Simulation summary

r²SCAN gives a freestanding 2.04-nm-diameter nanowire oriented along the [010] direction of nickel monosilicide (space group Pnma, no. 62) (longitudinal transport at 300 K, one 92-atom Ni46Si46 unit per period) (remark: not checked against measurements) a ballistic conductance G_b with E_F shifted by -0.2 eV of 19.2 G₀, a ballistic conductance G_b with E_F shifted by -0.1 eV of 18.6 G₀, a ballistic conductance G_b with E_F shifted by +0.1 eV of 17.9 G₀ and a ballistic conductance G_b with E_F shifted by +0.2 eV of 17.9 G₀.
RPBE on rescaled r²SCAN geometries gives a freestanding 1.71-nm-diameter nanowire oriented along the [110] direction of titanium aluminide (space group P4/mmm, no. 123) (hkl of the 4-atom cell, Al20Ti20 repeat unit (40 atoms), 300 K, longitudinal conduction) (remark: not checked against measurements) a ballistic conductance G_b of 14.8 G₀, an area-specific ballistic conductance G_bal/A of 0.490 ×10¹⁵ S/m², a ballistic conductance per unit area normalised by its bulk value of 0.582, a σ/σ_bulk (same constant τ) of 0.330 and a percentage of ballistic conductance carried by majority-spin electrons of 46 %.
RPBE on rescaled r²SCAN geometries gives a free-standing 0.56 nm diameter [110] nanowire of OsSi (space group Pm-3m) (8 atoms per repeat, as Os4Si4, 300 K, current along the wire) (remark: not checked against measurements) a ballistic conductance G_b with E_F shifted by -0.2 eV of 2.60 G₀, a ballistic conductance G_b with E_F shifted by -0.1 eV of 3.41 G₀, a ballistic conductance G_b with E_F shifted by +0.1 eV of 2.82 G₀ and a ballistic conductance G_b with E_F shifted by +0.2 eV of 2.62 G₀.
r²SCAN predicts that a freestanding 0.86-nm-diameter nanowire oriented along the [0001] direction of Cu2Al3 (space group P-3m1, no. 164) (longitudinal transport at 300 K, one 20-atom Al12Cu8 unit per period) (remark: not checked against measurements) has a ballistic conductance G_b of 2.99 G₀, an area-specific ballistic conductance G_bal/A of 0.398 ×10¹⁵ S/m², a ballistic conductance per unit area normalised by its bulk value of 0.749 and a σ/σ_bulk (same constant τ) of 0.436.
r²SCAN predicts that a free-standing 1.35 nm diameter [110] nanowire of CuAl2 (space group I4/mcm) (84 atoms per repeat, as Al56Cu28, 300 K, current along the wire) (remark: not checked against measurements) has a ballistic conductance G_b with E_F shifted by +0.1 eV of 8.50 G₀ and a ballistic conductance G_b with E_F shifted by +0.2 eV of 5.27 G₀.
PBEsol on rescaled r²SCAN geometries predicts that a freestanding 1.18-nm-diameter nanowire oriented along the [2-1-10] direction of Pt2Al3 (space group P-3m1, no. 164) (longitudinal transport at 300 K, one 29-atom Al17Pt12 unit per period) (remark: not checked against measurements; partly reconstructed from the ideal cut) has a ballistic conductance G_b of 5.60 G₀, an area-specific ballistic conductance G_bal/A of 0.396 ×10¹⁵ S/m², a ballistic conductance per unit area normalised by its bulk value of 0.817 and a σ/σ_bulk (same constant τ) of 0.383.
PBEsol on rescaled r²SCAN geometries gives a freestanding 0.49-nm-diameter nanowire oriented along the [001] direction of ditantalum silicide (space group I4/mcm, no. 140) (longitudinal transport at 300 K, one 6-atom Ta4Si2 unit per period) (remark: not checked against measurements; gapped, so only thermal carriers conduct and the value is very unsure; run without spin, though it may be magnetic) a ballistic conductance G_b of 0.731 G₀, an area-specific ballistic conductance G_bal/A of 0.300 ×10¹⁵ S/m², a ballistic conductance per unit area normalised by its bulk value of 0.599 and a σ/σ_bulk (same constant τ) of 0.295.
RPBE on rescaled r²SCAN geometries gives a freestanding 0.92-nm-diameter nanowire oriented along the [100] direction of hafnium disilicide (space group Cmcm, no. 63) (longitudinal transport at 300 K, one 15-atom Hf5Si10 unit per period) (remark: not checked against measurements; partly reconstructed from the ideal cut; its moments gain little, and may vanish with more k-points) a ballistic conductance G_b with E_F shifted by -0.2 eV of 3.93 G₀, a ballistic conductance G_b with E_F shifted by -0.1 eV of 2.33 G₀, a ballistic conductance G_b with E_F shifted by +0.1 eV of 2.94 G₀ and a ballistic conductance G_b with E_F shifted by +0.2 eV of 3.31 G₀.